First-principles data

Mo diffusion along the Σ9 (114)[1-10] symmetric tilt grain boundary in bcc W
functional: RPBE
remark: the same calculation in r2SCAN missed its lab check
energy of substitutional Mo relative to the lowest-energy Mo configuration there: 0.00 eV
excess energy of the Mo_W–V_W defect complex over the most favorable Mo state there: 2.01 eV
relative energy of the Mo interstitial or interstitialcy, referenced to the most stable Mo state there: 1.68 eV